Calculated properties

Task: estimate the HISS result for an O vacancy with Mg in place of Hf beside it near the interface of monoclinic HfO2(001) on amorphous SiO2 (0.7 Å into the monoclinic HfO2 from interface 1) (remark: one site in one model; a hybrid's energy for a metal is a doubtful reference; not checked against measurements).
Answer: passivation reaction energy (negative if exothermic) exchanging atoms with hcp Mg and hcp Hf (Fermi level at mid-gap of monoclinic HfO2) 2.80 eV